{"compound": "HfS₂", "space_group": "P3̄m1", "system": "1T, uniaxial stress, tensile along [0001], other stress components fully relaxed", "method": "r2SCAN+rVV10", "Hf-S bond length (most elongated bond of this type) under a tensile strain of 0% [Å]": 2.540, "Hf-S bond length (most elongated bond of this type) under a tensile strain of 1% [Å]": 2.540, "Hf-S bond length (most elongated bond of this type) under a tensile strain of 2.5% [Å]": 2.541, "Hf-S bond length (most elongated bond of this type) under a tensile strain of 5% [Å]": 2.542, "Hf-S bond length (most elongated bond of this type) under a tensile strain of 7.5% [Å]": 2.542, "Hf-S bond length (most elongated bond of this type) under a tensile strain of 8.8% [Å]": 2.542}